{"compound": "Hg3Sb2Br2", "space_group": "P-1", "method": "r2SCAN0", "calculated band-gap energy [eV]": 1.21}
{"compound": "ScSBr", "space_group": "C2/m", "method": "HSE06+D3(BJ)", "calculated band-gap energy [eV]": 3.04}